* SiBrI* → SiBr* + I* on the Si-terminated TaSi2(10-12) surface: harmonic transition-state theory on RPBE//rev-vdW-DF2 200 °C forward rate constant, log10(k/s⁻¹) 12.1, 300 °C forward rate constant, log10(k/s⁻¹) 12.2, 400 °C forward rate constant, log10(k/s⁻¹) 12.2
* H3O⁺-promoted hydrolysis of the B-F bond of [BF3-F]⁻ in water, 3 further explicit waters, etchant at 1 mol/L, direct path with no adduct: ωB97M-V/C-PCM//B3LYP-D4 (remark: this method missed its lab check; the change with temperature is unreliable) log₁₀(k_TST/s⁻¹) per bond (80 °C, [etchant] = 1 M) -4.2, log₁₀(k_TST/s⁻¹) per bond (160 °C, [etchant] = 1 M) -2.3